Simulation summary

Hf2Ni2AlBi (space group I-42d) | r²SCAN | electron effective mass in the ab plane 0.46 mₑ | electron m* (∥ c) 1.2 mₑ
Ca4RhP (space group P4/mmm) | r²SCAN | Js 0.033 T | spin polarisation at the Fermi level 17 %
MgTi4S8 (space group C2/m) | r²SCAN | imaginary part of the dielectric constant due to interband transitions at 3 eV 3.5 | imaginary part of the dielectric constant due to interband transitions at 5 eV 8.8
Rb2BeO2 (space group P21/c) | r²SCAN | VB1–VB2 splitting 0.00 eV
La2Pd5Zn4 (space group Fmmm) | r²SCAN | G-modulus 35.8 GPa | E 96.3 GPa | lateral contraction ratio ν 0.35 | crystal density 8.52 g/cm3 | bulk modulus −V(∂P/∂V) 103 GPa | universal elastic anisotropy (AU) 0.25
FrOH·H2O (space group Amm2) | r²SCAN | b-axis electron effective mass 0.34 mₑ | electron m* (∥ c) 0.36 mₑ | effective electron mass in the a direction 0.37 mₑ
LiAgIn2S4 (space group I-42m) | r²SCAN | average volume per atom 23.6 Å3/atom
Sr2IrN (space group P4/mmm) | r2SCAN+rVV10 (remark: metallic, and in good metals electrons carry most of the heat) | bulk modulus divided by modulus of rigidity 2.16 | longitudinal sound velocity vL 4.33 km/s | vt 2.32 km/s | vm 2.59 km/s | TD 257 K | glass limit of κ_lat 0.56 W m-1 K-1